According to r2SCAN+rVV10, C14H4N2O8Pb2 (space group C2/c) has an E_form of -0.56 eV/atom.
According to r2SCAN+U, CaCoLaNbO6 (space group Pc) has an E_form of -3.05 eV/atom.
At the r²SCAN level, LaMg3Ru (space group P21/m) shows an E_form of -0.14 eV/atom.
According to r²SCAN, Sc3ON2 (space group Immm) has an E_form of -2.60 eV/atom.